Computed values

According to r²SCAN+rVV10, RhOSe (P-3m1) has a volume of 16.4 Å³ per atom.

At the HSE06+D3 level, C₂₈H₂O₁₀N₂₈S₄ (P-1) shows a volume of 12.6 Å³ per atom.